Calculations on the reaction Si-O + NH3 → Si-NH2 + H-O of one molecule with one Si-O bond in borosilicate glass with four B to 15 Si (modelled as Si30B8O72) (at one 1.61 Å bond picked as typical, with the attacked Si bonded to 4 O, and the leaving O to 2 Si at an angle of 148° to the bond, in the product) with r2SCAN+rVV10 (remark: the glass is a bond-switching model) yield a distance of the departing oxygen atom from the attacked silicon atom of 3.02 Å, an interatomic distance from the attacked Si center to the N of the reacting molecule of 1.73 Å, a distance between the N of the molecule and the transferred H of 1.63 Å and a distance of the transferred hydrogen atom from the leaving oxygen atom of 1.01 Å.
Calculations on the reaction Si-O + CH3OH → Si-OCH3 + H-O of one molecule with one Si-O bond in vitreous Si2N2O (one representative Si–O–Si bridge (angle 114°, bond to be broken 1.61 Å), attacked Si linked to 3 O and 1 N, leaving O to 2 Si, molecule alongside but not yet reacted) with r2SCAN+rVV10 (remark: a learned potential made the glass) yield a distance of the departing oxygen atom from the attacked silicon atom of 1.63 Å, an interatomic distance from the attacked Si center to the O of the reacting molecule of 1.92 Å, a distance between the O of the molecule and the transferred H of 1.00 Å and a distance of the transferred hydrogen atom from the leaving oxygen atom of 2.95 Å.